1. HgFeAl4O8 in F-43m: PBEsol E_form -2.36 eV per atom